La2Co3RuGe4 (P-4m2)
functional: r²SCAN
logarithmic volume derivative of the magnetic moment: 2.13
incompressibility K: 111 GPa

cubic perovskite AgNiF3
functional: HSE
size of the largest magnetic moment inside any nickel atomic sphere: 1.74 μ_B

BaSrAgIn (Amm2)
functional: r²SCAN
volume-normalised absorption cross-section of a small spherical particle in water over 400–700 nm: 36 μm²/μm³
volume-normalised absorption cross-section of a small spherical particle in water over 700–1350 nm: 8.5 μm²/μm³

Ag2Co2GeO6 (C2/m)
functional: r²SCAN+U
electric field gradient (EFG) Vzz at germanium nuclei: 3.94 ×10²¹ V/m²
Ge quadrupolar asymmetry parameter ηQ: 0.39
Ge quadrupolar coupling constant CQ (absolute value): 18.7 MHz
position of the highest-frequency peak in the germanium NQR spectrum: 3.07 MHz

Rb2YBiS4 (P2/m)
functional: r²SCAN+rVV10
mean atomic volume: 28 A^3/atom

VIrSi (Pnma)
functional: r²SCAN
remark: metallic, and in good metals electrons carry most of the heat
Pugh's ductility index (B/G): 1.67
P-wave velocity VP: 5.95 km/s
vt: 3.43 km/s
Debye sound velocity vD: 3.81 km/s
characteristic Debye temperature Θ: 470 K
minimum lattice thermal conductivity: 1.2 W/(m K)

Ba2Au3AlGe4 (P-4m2)
functional: r²SCAN
Bader partial charge averaged over Ba sites: 1.29 e
Bader partial charge averaged over Au sites: -0.88 e
Bader partial charge averaged over Al sites: 1.24 e
Bader partial charge averaged over Ge sites: -0.30 e

SrMg11Pd (C2/m)
functional: r²SCAN
volume-normalised absorption cross-section of a small spherical particle in water over 400–700 nm: 14 μm²/μm³
volume-normalised absorption cross-section of a small spherical particle in water over 700–1350 nm: 2.7 μm²/μm³

RbCN3O6 (P21/c)
functional: r²SCAN
Bader partial charge averaged over Rb sites: 0.92 e
Bader partial charge averaged over C sites: 1.20 e
Bader partial charge averaged over N sites: 0.31 e
Bader partial charge averaged over O sites: -0.51 e

C14H15BrO4S (P-1)
functional: r²SCAN+rVV10
density-of-states mass of conduction electrons: 7.7 m0
Nc at 300 K: 5.4e+20 cm⁻³
energy offset of the second conduction band from the first: 0.01 eV
effective mass of holes: 6.9 m0
density-of-states mass md* for holes: 5.9 m0
effective DOS Nv (T = 300 K): 3.6e+20 cm⁻³

VCo3Zn2 (Cmmm)
functional: r²SCAN
plasma frequency ωp: 3.04 eV
rms electron group velocity at EF: 3.42 ×10⁵ m/s
electrical resistivity times electron MFP: 19.4 ×10⁻¹⁶ Ω m²
minimum plasma frequency: 1.62 eV
max. plasma freq.: 3.86 eV
ρλ product along the best axis: 12.5 ×10⁻¹⁶ Ω m²

Mg2TiAu3 (P4/mmm)
functional: r²SCAN
incompressibility: 107 GPa

Mg5In2Ga5 (C2/m)
functional: r²SCAN
5s orbital population per In atom (occupied states): 1.4
In 5s-band center vs. EF (occupied states): -5.34 eV
5p orbital population per In atom (occupied states): 2.6
In 5p-band center vs. EF (occupied states): -3.05 eV
4s orbital population per Ga atom (occupied states): 1.4
Ga 4s-band center vs. EF (occupied states): -5.79 eV

HfMn (Pm-3m)
functional: r²SCAN
mean atoms-in-molecules (AIM) basin volume for Hf: 16.9 Å^3
mean atoms-in-molecules (AIM) basin volume for Mn: 18.8 Å^3

Y5Rh2Te (I4/mcm)
functional: r²SCAN
Im ε_inter at ħω = 3 eV: 12
Im ε_inter at ħω = 5 eV: 7.7

Ca5Pd2Pt (I4/mcm)
functional: r²SCAN
Im ε_inter at ħω = 0.5 eV: 70
Im ε_inter at ħω = 0.75 eV: 36
Im ε_inter at ħω = 1 eV: 29
Im ε_inter at ħω = 1.25 eV: 23
Im ε_inter at ħω = 1.5 eV: 19
Im ε_inter at ħω = 2 eV: 11